DFT results

When interstitial chlorine at the interface of Si0.5Ge0.5 grown on (001)-oriented silicon (1.69×10¹⁴ per cm²) is calculated with r2SCAN meta-GGA (remark: the alloy is an ordered stand-in), the segregation energy relative to bulk silicon is -0.09 eV, the E(solute at interface) − E(solute in bulk Si0.5Ge0.5) is -0.02 eV and the partitioning energy (bulk Si0.5Ge0.5 minus bulk Si) is -0.07 eV.
When TaRh3 on SiGe(110) is calculated with r²SCAN with HSE06 band edges (remark: this method failed its lab check), the Φ_Bn is 0.82 eV and the Φ_Bp is 0.22 eV.
When Sb2Se3(100) [Pnma] on top of As2Te3(001) [C2/m] is calculated with r²SCAN+rVV10 with HSE06 band edges, the valence-band edge of Sb2Se3 above that of As2Te3 is -0.72 eV and the conduction-band edge of Sb2Se3 above that of As2Te3 is -0.04 eV.
When 1L ZrSe2/Rh(100) is calculated with r²SCAN+rVV10 with HSE06 band edges (remark: this method failed a lab check: a barrier's change between two contacts, against spectra), the Φ_Bn is 0.385 eV and the Φ_Bp is 0.658 eV.
We ran r²SCAN+rVV10 on InSe on BiITe and found that its interfacial binding energy (E_b) is 11.45 meV Å⁻², its interlayer separation is 3.587 angstrom and its dipole-induced potential step at the interface is 0.03 eV.
When CuAu(101) on LaAlO3(11−20) (rhombohedral perovskite structure) is calculated with r²SCAN+rVV10 with HSE06 band edges, the Φ_Bn is 1.84 eV.
When gallium substituting for silicon at the Al(001)/Si(001) interface (1.69×10¹⁴ per cm²) is calculated with r2SCAN meta-GGA (remark: another sort of site lies lower; an idealized interface; this method failed its lab check), the Φ_Bn is 0.66 eV and the p-type Schottky barrier height is 0.12 eV.
When Nb2O5(100) [C2/c] on top of Al6Ge5(10-11) [R-3c] is calculated with r²SCAN+rVV10 with HSE06 band edges, the valence-band edge of Nb2O5 above that of Al6Ge5 is -3.73 eV and the conduction-band edge of Nb2O5 above that of Al6Ge5 is -0.43 eV.